Simulation summary

Compound, System, Theory, Remark, Initial-state In 1s core-level binding energy shift relative to the In average in the defect-free film [eV], Initial-state ΔBE(In 1s) vs. the same atom without the defect [eV]
amorphous InGaZnO4 (cooled at 270 K/ps), "In atom (bonded to 6 O; 3.98 Å from the defect) at an O vacancy (charge +2; the missing O was bonded to 2 In and 2 Zn; nearest metals In at 2.2 Å, In at 2.4 Å, Zn at 2.7 Å, Zn at 2.9 Å and Zn at 3.1 Å)", r2SCAN, "not checked against measurements; a learned potential made the glass; without the cell's charged background, about 0.2 eV higher per unit of positive charge; with the core hole its sign may differ", 0.30, -0.21
am-In2O3, "In atom (bonded to 5 O; to 6 O without the defect; 2.37 Å from the defect) at an O vacancy (charge 0; the missing O was bonded to 4 In; nearest metals In at 1.6 Å, In at 1.8 Å, In at 2.4 Å, In at 2.5 Å and In at 3.7 Å)", r2SCAN, not checked against measurements; a learned potential made the glass; with the core hole its sign may differ, 0.17, 0.43
a-InGaZnO (In:Ga:Zn = 2:1:1), "In atom (bonded to 6 O; 2.71 Å from the defect) at interstitial H (charge -1; as a hydroxyl; nearest metals Ga at 2.4 Å, In at 2.7 Å, In at 2.9 Å, Zn at 2.9 Å and In at 3.1 Å)", r2SCAN, "not checked against measurements; a learned potential made the glass; the structure isn't a minimum in HSE06; it may ionize in a larger cell; metals trap two of the electrons, and in HSE06 such forms are almost never as stable as charge +1; includes a lasting rearrangement of the glass; without the cell's charged background, about 0.2 eV higher per unit of positive charge; with the core hole its sign may differ", -0.58, 0.10
amorphous In-Ga-Zn oxide (In:Ga:Zn = 3:1:2), "In atom (bonded to 6 O; 3.41 Å from the defect) at an O vacancy (charge 0; the missing O was bonded to 3 In and 1 Zn; nearest metals Zn at 1.5 Å, In at 2.0 Å, In at 2.4 Å, In at 2.7 Å and In at 3.4 Å)", r2SCAN, not checked against measurements; a learned potential made the glass; includes a lasting rearrangement of the glass; with the core hole its sign may differ, -0.17, -0.06
amorphous In-Ga oxide (In:Ga = 1:1), "In atom (bonded to 5 O; 3.35 Å from the defect) at an O vacancy holding two H (charge +2; as one H on metal and a hydroxyl; the missing O was bonded to 1 In and 2 Ga; nearest metals In at 2.0 Å, Ga at 2.2 Å, Ga at 2.2 Å, Ga at 3.2 Å and In at 3.3 Å)", r2SCAN, "not checked against measurements; a learned potential made the glass; the structure isn't a minimum in HSE06; without the cell's charged background, about 0.2 eV higher per unit of positive charge; with the core hole its sign may differ", 0.64, 0.02
a-InGaZnO (In:Ga:Zn = 4:1:1), "In atom (bonded to 6 O; 3.75 Å from the defect) at an O vacancy holding one H (charge -1; as H on metal; the missing O was bonded to 3 In and 1 Zn; nearest metals Zn at 1.6 Å, In at 2.1 Å, In at 2.2 Å, In at 3.6 Å and In at 3.7 Å)", r2SCAN, "not checked against measurements; a learned potential made the glass; it may ionize in a larger cell; metals trap two of the electrons, and in HSE06 such forms are almost never as stable as charge +1; includes a lasting rearrangement of the glass; without the cell's charged background, about 0.2 eV higher per unit of positive charge; with the core hole its sign may differ", 0.14, -0.01
amorphous In-Ga-Zn oxide (In:Ga:Zn = 4:2:3), "In atom (bonded to 5 O and 1 H; to 6 O without the defect; 2.18 Å from the defect) at an O vacancy holding two H (charge 0; as two H on metals; the missing O was bonded to 2 In and 2 Ga; nearest metals Ga at 1.7 Å, Ga at 2.2 Å, In at 2.4 Å, In at 2.4 Å and Zn at 3.6 Å)", r2SCAN, not checked against measurements; a learned potential made the glass; with the core hole its sign may differ, -0.02, 0.14
amorphous In-Ga-Zn oxide (In:Ga:Zn = 10:1:1), "In atom (bonded to 5 O; 3.94 Å from the defect) at an O vacancy holding one H (charge -1; as H on metal; the missing O was bonded to 3 In; nearest metals Ga at 1.6 Å, In at 2.1 Å, In at 2.1 Å, In at 2.2 Å and In at 3.9 Å)", r2SCAN, "not checked against measurements; a learned potential made the glass; it may ionize in a larger cell; metals trap two of the electrons, and in HSE06 such forms are almost never as stable as charge +1; without the cell's charged background, about 0.2 eV higher per unit of positive charge; with the core hole its sign may differ", 0.30, -0.13
"indium zinc oxide (amorphous, 5 In per 1 Zn)", "In atom (bonded to 5 O; 3.72 Å from the defect) at an O vacancy (charge +2; the missing O was bonded to 1 In and 2 Zn; nearest metals In at 2.4 Å, Zn at 2.4 Å, Zn at 2.7 Å, In at 3.6 Å and In at 3.7 Å)", r2SCAN, "not checked against measurements; a learned potential made the glass; without the cell's charged background, about 0.2 eV higher per unit of positive charge; with the core hole its sign may differ", 0.24, -0.13
a-InGaZnO (In:Ga:Zn = 5:1:6), "In atom (bonded to 5 O; 2.72 Å from the defect) at an O vacancy (charge +2; the missing O was bonded to 2 In and 2 Zn; nearest metals Zn at 2.0 Å, Zn at 2.4 Å, In at 2.4 Å, In at 2.7 Å and Zn at 3.0 Å)", r2SCAN, "not checked against measurements; a learned potential made the glass; without the cell's charged background, about 0.2 eV higher per unit of positive charge; with the core hole its sign may differ", 0.35, 0.18